Computed values

When a shorted capacitor of tetragonal (P4mm) KNbO3 (001) between TiC(001) electrodes (16 cation planes thick, ending in NbO2 below and KO above, rock-salt TiC strained to fit the film, abrupt single-domain model, polarized toward the top interface) is calculated with r2SCAN+rVV10 (remark: the same calculation in HSE06 missed its lab check; the electrode is strained by up to 8.1%; sensitive to the k-mesh; carriers spilled into the film in r2SCAN+rVV10, so barriers and fields reflect a pinned band edge, not the interface), the Φ$_n$ (P pointing away from the interface) is 0.09 eV, the Schottky barrier for electrons Φ$_{Bn}$ (P toward the contact) is -0.52 eV, the p-type Schottky barrier with polarisation pointing away from the interface is 1.88 eV and the depth of the valence-band maximum below the electrode Fermi level (P toward the interface) is 2.50 eV. When a shorted capacitor of wurtzite AlN (0001) between Hf(0001) electrodes (8 cation planes thick, hcp Hf strained to fit the film, single domain) is calculated with HSE06 band edges on the r2SCAN+rVV10 line-up (remark: this method missed its lab check; an interface reacted), the Φ$_n$ (P pointing away from the interface) is 2.48 eV, the Schottky barrier for electrons Φ$_{Bn}$ (P toward the contact) is 2.89 eV, the p-type Schottky barrier with polarisation pointing away from the interface is 3.20 eV and the depth of the valence-band maximum below the electrode Fermi level (P toward the interface) is 2.79 eV.